First-principles data

r2SCAN meta-GGA run on Pb₃In₂S₆ (space group C2/m) finished: formation energy = -0.6 eV/atom
rev-vdW-DF2 run on Os₂NBr₈ (space group C2/m) finished: volume = 29 Å³/atom
r2SCAN meta-GGA run on AgBiP₂Se₆ (space group P312) finished: magnetic moment = 0.0 μB/atom
r2SCAN+U run on Cu₄Mg₃MoO₈ (space group R3̄m) finished: bulk modulus = 127 GPa
r2SCAN meta-GGA run on Cs3SrSiS4Br (space group P21/c), temperature: 300 finished: lattice thermal conductivity along c at 300 K by the Boltzmann equation in r2SCAN = 0.26 W/(m K)
HSE06 hybrid DFT run on Zn₃SnGeTe₅ (space group R3m) finished: calculated least direct gap = 1.13 eV, calculated band gap with spin-orbit coupling = 0.95 eV
r2SCAN meta-GGA run on Ba4Al6O13 (space group I-43m), temperature: 300 finished: lattice thermal conductivity in r2SCAN at 300 K in the best direction = 1.61 W/(m K), mean lattice thermal conductivity with one isotope of each element at 300 K by the Boltzmann equation in r2SCAN = 1.65 W/(m K), share of the heat-carrying phonons' scattering that is by four-phonon collisions at 300 K by the Boltzmann equation in r2SCAN = 17.5 %, free path beyond which half of the heat is carried at 300 K by the Boltzmann equation in r2SCAN = 2.3 nm, lattice thermal conductivity along a at 300 K by the Boltzmann equation in r2SCAN = 1.61 W/(m K), lattice thermal conductivity along b at 300 K by the Boltzmann equation in r2SCAN = 1.61 W/(m K)
r2SCAN meta-GGA run on Ra₃(PO₄)₂ (space group R3̄m) finished: calculated least direct gap = 6.07 eV
HSE06 hybrid DFT run on Ru₂Se₃S (space group R3̄) finished: calculated least direct gap = 1.40 eV
r2SCAN+D4 run on Li₂Ag₄Te₂Se (space group P3̄m1) finished: volume = 23 Å³/atom
r2SCAN meta-GGA run on DyTaB₄ (space group P6/mmm) finished: resistivity at 300 K = 8 μΩ cm
r2SCAN+rVV10 run on CsTaF₆ (space group R3̄) finished: volume = 17 Å³/atom